Calculated properties

When a Li-for-Zn substitution in intermetallic TiZnIn<sub>2</sub> (P4/mmm) (1 out of 8) is calculated with DFT (LDA), the mean density of states in a window of roughly ±0.4 eV centred on E<sub>F</sub> is 0.420 states/eV per atom.
When HfTaSeTe<sub>3</sub> (Pm) is calculated with BEEF-vdW, the mean density of states in a window of roughly ±0.4 eV centred on E<sub>F</sub> is 0.472 states/eV per atom.
When TiV5Co5Ir (Cm) is calculated with DFT-HSE06, the mean density of states in a window of roughly ±0.4 eV centred on E<sub>F</sub> is 0.295 states/eV per atom, the near-E<sub>F</sub> spin polarization is 62.78 % and the largest atomic spin magnetic moment is 1.802 μ_B.
When Mg4LaZn (Pmma) is calculated with r2SCAN+D4, the mean density of states in a window of roughly ±0.4 eV centred on E<sub>F</sub> is 0.505 states/eV per atom.
When intermetallic NbV<sub>4</sub>Fe<sub>5</sub> (P4/mmm) is calculated with DFT-r2SCAN (remark: doubtful), the mean density of states in a window of roughly ±0.4 eV centred on E<sub>F</sub> is 0.866 states/eV per atom, the near-E<sub>F</sub> spin polarization is 17.07 % and the largest atomic spin magnetic moment is 2.497 μ_B.
We ran DFT (LDA) on Sc6SnPbS (P3m1) and found that its mean density of states in a window of roughly ±0.4 eV centred on E<sub>F</sub> is 1.163 states/eV per atom.
When ordered Mn<sub>3</sub>Si<sub>0.5</sub>Ge<sub>0.5</sub>C (I-42m) is calculated with DFT-PBEsol (remark: doubtful), the mean density of states in a window of roughly ±0.4 eV centred on E<sub>F</sub> is 0.671 states/eV per atom, the near-E<sub>F</sub> spin polarization is 0.64 %, the largest atomic spin magnetic moment is 1.507 μ_B and the ΔH<sub>mix</sub> relative to Mn<sub>3</sub>GeC (I4/mcm) and Mn<sub>3</sub>SiC (I4/mcm) is 2.234 meV/atom.
We ran DFT-r2SCAN on the neutral N vacancy (next to 2 Hf and 4 Ti) in ordered Hf<sub>0.5</sub>Ti<sub>1.5</sub>CN (P4/mmm) (32 atoms/cell) and found that its mean density of states in a window of roughly ±0.4 eV centred on E<sub>F</sub> is 0.295 states/eV per atom.